compound & symmetry & system & theory & remark & result \\
\hline
3C-carborundum & - & Be(Si) center, with the pure elements as reservoirs & rev-vdW-DF2 with HSE06 band edges & not checked against measurements & formation energy with the Fermi level at midgap 3.33 eV; most stable charge state with the Fermi level at midgap -1 e \\
2H-tungsten(IV) sulfide & P63/mmc & Fe(i) center, with the pure elements as reservoirs & rev-vdW-DF2 with HSE06 band edges & a lower state may be missing; not checked against measurements & formation energy with the Fermi level at midgap 2.10 eV; most stable charge state with the Fermi level at midgap 0.00 e \\
B-Nb2O5 & C2/c & F on O's site, on the 8f site with 2 Nb neighbours at a mean 1.94 Å, with the pure elements as reservoirs & HSE06 hybrid DFT & not checked against measurements & formation energy with the Fermi level at midgap -1.95 eV; most stable charge state with the Fermi level at midgap 1 e; E_f(q = +1, E_F = E_VBM) -4.03 eV; E_f(q = 0, E_F = E_VBM) -0.23 eV \\
sinoite (disilicon dinitride oxide) & - & C(N) center, with the pure elements as reservoirs & rev-vdW-DF2 with HSE06 band edges & not checked against measurements & formation energy with the Fermi level at midgap 3.08 eV; most stable charge state with the Fermi level at midgap -1 e \\
α-germanium(II) telluride & - & F(i) center, with the pure elements as reservoirs & rev-vdW-DF2 with HSE06 band edges & a lower state may be missing; not checked against measurements & formation energy with the Fermi level at midgap -2.09 eV; most stable charge state with the Fermi level at midgap -1 e \\
zinc-blende boron monophosphide & - & Ti(i) center, with the pure elements as reservoirs & HSE06 hybrid DFT & a lower state may be missing; a hybrid suits this metal reservoir poorly; not checked against measurements & formation energy with the Fermi level at midgap 4.24 eV; most stable charge state with the Fermi level at midgap 1 e; E_f(q = +2, E_F = E_VBM) 2.90 eV; E_f(q = +1, E_F = E_VBM) 3.26 eV; E_f(q = 0, E_F = E_VBM) 4.62 eV; E_f(q = -1, E_F = E_VBM) 6.37 eV \\
calcium difluoride (CaF2) & Fm-3m & Zn(Ca) center, with the pure elements as reservoirs & HSE06 hybrid DFT & not checked against measurements & formation energy with the Fermi level at midgap 5.40 eV; most stable charge state with the Fermi level at midgap 0.00 e; E_f(q = 0, E_F = E_VBM) 5.40 eV; E_f(q = -2, E_F = E_VBM) 20.67 eV \\
cubic strontium titanium oxide & - & Mo(Ti) center, with the pure elements as reservoirs & r²SCAN with HSE06 band edges & not checked against measurements & formation energy with the Fermi level at midgap 2.06 eV; most stable charge state with the Fermi level at midgap 2 e \\
aluminium arsenide (AlAs) & - & Si(i) center, with the pure elements as reservoirs & HSE06 hybrid DFT & a lower state may be missing; not checked against measurements & formation energy with the Fermi level at midgap 3.88 eV; most stable charge state with the Fermi level at midgap 2 e; E_f(q = +2, E_F = E_VBM) 1.79 eV; E_f(q = 0, E_F = E_VBM) 4.33 eV; E_f(q = -1, E_F = E_VBM) 6.33 eV \\
baddeleyite (zirconium oxide) & - & Nb(Zr) center, with the pure elements as reservoirs & HSE06 hybrid DFT & a hybrid suits this metal reservoir poorly; not checked against measurements & formation energy with the Fermi level at midgap 2.00 eV; most stable charge state with the Fermi level at midgap 1 e; E_f(q = +1, E_F = E_VBM) -0.63 eV; E_f(q = 0, E_F = E_VBM) 3.22 eV; E_f(q = -1, E_F = E_VBM) 7.70 eV \\
monoclinic hafnium dioxide & P21/c & Mg(Hf) center, with the pure elements as reservoirs & r²SCAN with HSE06 band edges & not checked against measurements & formation energy with the Fermi level at midgap 4.34 eV; most stable charge state with the Fermi level at midgap -2 e \\
gallium mononitride (GaN) & - & Hg(Ga) center, with the pure elements as reservoirs & rev-vdW-DF2 with HSE06 band edges & not converged with the cell's size; not checked against measurements & formation energy with the Fermi level at midgap 4.71 eV; most stable charge state with the Fermi level at midgap -1 e \\
HfZrO4 & Cmmm & Zn on Zr's site, with the pure elements as reservoirs & rev-vdW-DF2 with HSE06 band edges & not checked against measurements & formation energy with the Fermi level at midgap 6.74 eV; most stable charge state with the Fermi level at midgap -2 e \\
indium monophosphide (InP) & - & C(P) center, with the pure elements as reservoirs & rev-vdW-DF2 with HSE06 band edges & not checked against measurements & formation energy with the Fermi level at midgap 2.75 eV; most stable charge state with the Fermi level at midgap -1 e \\
ordered Ge0.25Si0.75 & P-4m2 & F(Ge) center, an ordered alloy, with the pure elements as reservoirs & HSE06 hybrid DFT & not checked against measurements & formation energy with the Fermi level at midgap -0.01 eV; most stable charge state with the Fermi level at midgap 0.00 e; E_f(q = +1, E_F = E_VBM) -0.30 eV; E_f(q = 0, E_F = E_VBM) -0.01 eV; E_f(q = -1, E_F = E_VBM) 0.81 eV \\
ferroelectric lithium metatantalate & R3c & Ge(Ta) center, with the pure elements as reservoirs & HSE06 hybrid DFT & a hybrid suits this metal reservoir poorly; not checked against measurements & formation energy with the Fermi level at midgap 5.78 eV; most stable charge state with the Fermi level at midgap -1 e; E_f(q = -1, E_F = E_VBM) 8.52 eV \\
romarchite (tin(II) oxide) & - & Mg(i) center, with the pure elements as reservoirs & rev-vdW-DF2 with HSE06 band edges & an unsure finite-size correction; a lower state may be missing; not checked against measurements & formation energy with the Fermi level at midgap 1.13 eV; most stable charge state with the Fermi level at midgap 2 e \\
cubic aluminum monophosphide & - & B(Al) center, with the pure elements as reservoirs & HSE06 hybrid DFT & not checked against measurements & formation energy with the Fermi level at midgap 2.04 eV; most stable charge state with the Fermi level at midgap 0.00 e; E_f(q = 0, E_F = E_VBM) 2.04 eV \\
2H-molybdenum(IV) selenide & - & S(Se) center, with the pure elements as reservoirs & r²SCAN+rVV10 with HSE06 band edges & not checked against measurements & formation energy with the Fermi level at midgap -0.34 eV; most stable charge state with the Fermi level at midgap 0.00 e \\
AlSb & F-43m & Ti on Al's site, with the pure elements as reservoirs & r²SCAN+rVV10 with HSE06 band edges & not checked against measurements & formation energy with the Fermi level at midgap 1.00 eV; most stable charge state with the Fermi level at midgap 0.00 e \\
rhombohedral yttrium oxide fluoride & R-3m & Ga(Y) center, with the pure elements as reservoirs & rev-vdW-DF2 with HSE06 band edges & not checked against measurements & formation energy with the Fermi level at midgap 5.74 eV; most stable charge state with the Fermi level at midgap 0.00 e \\
ordered Sc0.125Al0.875N & Cm & Zn(i) center, an ordered alloy, with the pure elements as reservoirs & rev-vdW-DF2 with HSE06 band edges & a lower state may be missing; not checked against measurements & formation energy with the Fermi level at midgap 4.68 eV; most stable charge state with the Fermi level at midgap 2 e \\
Ta3N5 & Cmcm & Cu on Ta's site, on the 8f site with 6 N neighbours at a mean 2.09 Å, with the pure elements as reservoirs & rev-vdW-DF2 with HSE06 band edges & not checked against measurements & formation energy with the Fermi level at midgap 7.50 eV; most stable charge state with the Fermi level at midgap 2 e \\
germanium (Ge) & - & Nb(Ge) center, with the pure elements as reservoirs & rev-vdW-DF2 with HSE06 band edges & an unsure finite-size correction; not checked against measurements & formation energy with the Fermi level at midgap 2.31 eV; most stable charge state with the Fermi level at midgap 0.00 e \\
IGZO (ZnInGaO4) & R3m & Se(O) center, on the 3a site with 1 Ga + 3 Zn neighbours at a mean 1.98 Å, with the pure elements as reservoirs & rev-vdW-DF2 with HSE06 band edges & a lower state may be missing; not checked against measurements & formation energy with the Fermi level at midgap 3.81 eV; most stable charge state with the Fermi level at midgap 0.00 e \\
zinc-blende GaAs & F-43m & Pb on Ga's site, with the pure elements as reservoirs & HSE06 hybrid DFT & not checked against measurements & formation energy with the Fermi level at midgap 1.74 eV; most stable charge state with the Fermi level at midgap 1 e; E_f(q = +1, E_F = E_VBM) 1.06 eV; E_f(q = 0, E_F = E_VBM) 2.40 eV \\
2H-tungsten(IV) selenide & - & C(i) center, with the pure elements as reservoirs & rev-vdW-DF2 with HSE06 band edges & a lower state may be missing; not checked against measurements & formation energy with the Fermi level at midgap 3.28 eV; most stable charge state with the Fermi level at midgap 0.00 e \\
ordered InAs0.25P0.75 & P-43m & Ta(i) center, an ordered alloy, with the pure elements as reservoirs & r²SCAN+rVV10 with HSE06 band edges & a lower state may be missing; not checked against measurements & formation energy with the Fermi level at midgap 3.32 eV; most stable charge state with the Fermi level at midgap 2 e \\
ordered In0.125Al0.875N & Cm & P(In) center, an ordered alloy, with the pure elements as reservoirs & r²SCAN with HSE06 band edges & not checked against measurements & formation energy with the Fermi level at midgap -1.39 eV; most stable charge state with the Fermi level at midgap 2 e \\
CuAu-ordered Ga0.5Al0.5As & - & Y(Al) center, an ordered alloy, with the pure elements as reservoirs & HSE06 hybrid DFT & a hybrid suits this metal reservoir poorly; not checked against measurements & formation energy with the Fermi level at midgap -0.07 eV; most stable charge state with the Fermi level at midgap 0.00 e; E_f(q = 0, E_F = E_VBM) -0.07 eV \\
cubic yttrium(III) oxide & Ia-3 & W(i) center, with the pure elements as reservoirs & rev-vdW-DF2 with HSE06 band edges & a lower state may be missing; an unsure finite-size correction; not checked against measurements & formation energy with the Fermi level at midgap 4.79 eV; most stable charge state with the Fermi level at midgap 3 e \\
c-boron nitride & - & O(i) center, with the pure elements as reservoirs & rev-vdW-DF2 with HSE06 band edges & a lower state may be missing; not checked against measurements & formation energy with the Fermi level at midgap 6.35 eV; most stable charge state with the Fermi level at midgap 0.00 e \\